Calculated properties

triclinic W3Te4S2 (P1) was studied in DD-r2SCANH, where its computed band gap equals 1.33 eV.
Within PBEsol, orthorhombic Na4Br3Cl (Amm2) is found to have an average high-frequency dielectric constant of 2.236 and a long-wavelength index of refraction (isotropic average) of 1.495.
Within optB88-vdW, rhombohedral Sc2PAs (R-3m) is found to have a volume per atom of 19.7 Å³/atom.
Within PET-OMat-S (machine-learned potential), rhombohedral AgLi4Cl5 (R3m) is found to have a volume per atom of 22.2 Å³/atom.
Within HISS, tetragonal Al5CoTa (P4/mmm) (remark: without LO-TO splitting) is found to have a highest Γ-point phonon frequency of 413 cm-1.
rhombohedral SiCl3 (R-3) (at 6 GPa) was studied in PET-OMAD-S+D3(BJ) (machine-learned potential) (remark: without LO-TO splitting), where its highest Γ-point phonon frequency equals 654 cm-1.
Within optB88-vdW, monoclinic Sc2LaF3At6 (Cm) (remark: doubtful: it includes the strain energy of another functional's geometry) is found to have an E_form of -2.21 eV per atom.
tetragonal Mg3GeS4 (I-42m) was studied in r²SCAN (remark: without LO-TO splitting), where its highest Γ-point phonon frequency equals 338 cm-1.
Within r2SCAN+D4, Ag3In2GaO6 (C2/m) (remark: doubtful) is found to have an orientationally averaged effective hole mass (harmonic average) of 0.850 m_0.
rhombohedral Al2Ga2PSb3 (R3m) was studied in HSE06, where its E_form equals -0.28 eV per atom.
Within PET-OMat-S (machine-learned potential), monoclinic NiCo7Ti4 (P2/m) is found to have a Hill shear modulus of 91.99 GPa, an aggregate Young's modulus Y (VRH) of 234.2 GPa, a maximum zone-centre vibrational frequency of the computational cell of 373.3 cm-1, a polycrystalline Poisson's ratio ν (Hill average) of 0.273, a polycrystalline longitudinal sound velocity of 6.277 km/s and a speed of sound (shear waves, polycrystal) of 3.509 km/s.
MgCdSi2As4 (I-4) was studied in r²SCAN, where its static εr equals 12.2.
tetragonal CuWTi (P4/nmm) (+3.6% biaxial strain in the (110) plane, other dimensions held) was studied in PET-MAD-S 1.6 (machine-learned potential), where its strain-induced change in total energy equals 43.36 meV/atom and its direction-averaged in-plane stress σip (positive for tension) equals 12.28 GPa.
Within MACE-MPA-0 (machine-learned potential), rhombohedral Ti3Ta2Ge (R-3m) is found to have a bulk modulus B0 of 127 GPa.
cubic Cu4RhNb (F-43m) was studied in PBEsol, where its Hill shear modulus equals 90.17 GPa, its aggregate Young's modulus Y (VRH) equals 236.8 GPa, its elastic modulus C11 equals 348.6 GPa, its elastic modulus C12 equals 142.1 GPa, its elastic modulus C44 equals 82.36 GPa and its direction-averaged ωp equals 2.350 eV.
Al2B4As3Sb3 (P3m1) was studied in CAM-B3LYP+SOC, where its computed band gap equals 3.68 eV.